Q: What does GGA-PBE give for CuCd₄Sb₃ (P-6m2, no. 187) (at a pressure of 1 GPa)?
A: The D(E) averaged from about 0.2 eV below to about 0.2 eV above EF is 0.433 states/eV per atom.

Q: What does r2SCAN meta-GGA give for Hf₂TiN₃ (P-3m1, no. 164)?
A: The D(E) averaged from about 0.2 eV below to about 0.2 eV above EF is 0.328 states/eV per atom.

Q: What does LDA+SOC give for MoP (P-6m2, no. 187) (+1.6% axial strain along [11-20] at fixed cross-section)?
A: The D(E) averaged from about 0.2 eV below to about 0.2 eV above EF is 0.431 states/eV per atom and the avg. Fermi velocity vF is 5.713 10⁵ m/s.

Q: What does DFT-LDA give for PtAgCu₄ (Pm, no. 6) (cell parameters taken from NiAgCu₄)?
A: The D(E) averaged from about 0.2 eV below to about 0.2 eV above EF is 0.301 states/eV per atom.

Q: What does GGA-PBEsol give for TiNiSi4 (R-3m) (-4.5% uniaxial strain along [1-100])?
A: The D(E) averaged from about 0.2 eV below to about 0.2 eV above EF is 0.339 states/eV per atom, the energy relative to the unstrained structure is 14.20 meV atom⁻¹ and the uniaxial normal stress (compression negative) is -6.686 GPa.

Task: estimate the GGA-PBEsol result for hcp Nb (P63/mmc).
Answer: D(E) averaged from about 0.2 eV below to about 0.2 eV above EF 1.336 states/eV per atom and avg. Fermi velocity vF 5.067 10⁵ m/s

Task: estimate the GGA-PBEsol result for GeTeSe₄ (Cmmm, no. 65) (at a pressure of 3 GPa) (remark: doubtful: the cell's symmetry or starting geometry may have kept it from a lower structure).
Answer: D(E) averaged from about 0.2 eV below to about 0.2 eV above EF 0.518 states/eV per atom

Q: What does GGA-PBE give for tetragonal TaRu (+2% (110) biaxial strain)?
A: The D(E) averaged from about 0.2 eV below to about 0.2 eV above EF is 0.996 states/eV per atom, the avg. Fermi velocity vF is 5.001 10⁵ m/s, the energy relative to the unstrained structure is 10.94 meV atom⁻¹ and the average in-plane stress (tensile positive) is 5.219 GPa.